C4O2NCl3 (P21, No. 4)
functional: r2SCAN+D4
average volume per atom: 18.5 Å3/atom